First-principles data

| Compound | Space group | Case | Theory | Remark | Result |
|---|---|---|---|---|---|
| α-Al2O3 | R-3c | Ca on Al's site next to Ca on Al's site, charge -1, spin 1/2, about C1 symmetry, nucleus: Ca with 6 O at 2.05 to 2.40 Å, part of the defect, 2.22 Å from the atom with the most spin | HSE06 | - | ⁴³Ca nuclear quadrupole coupling constant -5.46 MHz; quadrupolar asymmetry parameter ηQ 0.32; N↑ − N↓ in the atom's Voronoi cell -0.005 electrons; spin-up minus spin-down s occupation in the atom's PAW sphere -0.003 electrons; atomic d spin population ρd (PAW sphere) -0.005 electrons |
| wurtzite AlN | P63mc | Ca on Al's site next to Ge on Al's site, charge -1, spin 1/2, about C1 symmetry, nucleus: Ca with 5 N at 2.19 to 2.96 Å, part of the defect, 3.28 Å from the atom with the most spin | PBEsol on HSE06 geometries | this charge is never the stable one | ⁴³Ca nuclear quadrupole coupling constant -1.23 MHz; N↑ − N↓ in the atom's Voronoi cell 0.002 electrons |
| GaN (gallium nitride) | - | calcium on the gallium site complexed with lithium on the gallium site, charge -2, spin 1/2, about Cs symmetry, nucleus: Ca with 5 N at 2.19 to 2.93 Å, part of the defect, 2.19 Å from the atom with the most spin | DD-PBE0 on HSE06 geometries | - | ⁴³Ca nuclear quadrupole coupling constant 1.91 MHz; N↑ − N↓ in the atom's Voronoi cell 0.043 electrons |